Ga6InSb7 in R3m, no. 160
functional: r2SCAN meta-GGA
calculated density: 5.519 g cm⁻³
mean nearest-neighbour (NN) spacing: 2.666 Å
cell length a: 4.382 Å
cell length c: 75.22 Å
average Sb-site bond length (4 nearest neighbors): 2.685 Å

Ni9Co2As in P4/mmm, no. 123
functional: r2SCAN meta-GGA
magnetic moment per atom: 0.78 μB per atom

SrCaAgMg in Cm
functional: BEEF-vdW
density of states within about 0.4 eV of the Fermi energy: 0.769 states/eV per atom

CuGeF4 in C2/c, no. 15
functional: DFT (PBEsol)
calculated density: 4.499 g cm⁻³
mean nearest-neighbour (NN) spacing: 1.945 Å
cell length a: 7.107 Å
b-axis length: 11.17 Å
cell length c: 5.088 Å
interaxial angle β in the conventional cell: 129.1 degrees